{"formula": "zinc-blende gallium(III) arsenide", "case": "chlorine substituting for arsenic, charge +1, spin 1/2, about C3v symmetry, nucleus: As with 4 Ga at 2.45 to 2.46 Å, 8.39 Å from the atom with the most spin, mean of 6 alike", "xc": "PBEsol on HSE06 geometries", "remark": "this charge is never the stable one", "quadrupole coupling eQVzz/h of ⁷⁵As [MHz]": 7.52, "net spin on the atom (in its Voronoi cell) [electrons]": 0.002}